Simulation summary

1. BeHgS₂Se₂Zn₂ (space group P2, #3): HISS hole mass (harmonic mean over directions) 0.365 m_e, shear modulus (Hill average) 33.38 GPa, Young's modulus (Hill average) 87.09 GPa, highest zone-centre vibration of the computed cell 472.4 cm⁻¹, energy of mixing from HgZn3S2Se2 and HgBe3S2Se2 in the Cmm2 structure 1.831 meV/atom, Poisson's ratio (Hill average) 0.305
2. Pt₂ReTi₃ (space group P4/mmm, #123): r2SCAN+rVV10 theoretical band gap 0.0 eV
3. ordered Ta₀.₅Nb₀.₅SiC₂ (space group P3m1, #156): DFT (PBEsol) (remark: without LO-TO splitting) highest zone-center phonon frequency 815 cm⁻¹
4. Sc2TiZn6 (space group P6/mmm): hybrid DFT (HSE06) density of states within about 0.2 eV of the Fermi level 0.386 states/eV per atom, spin polarisation near the Fermi level 7.48 %, largest spin moment on one atom 1.080 μB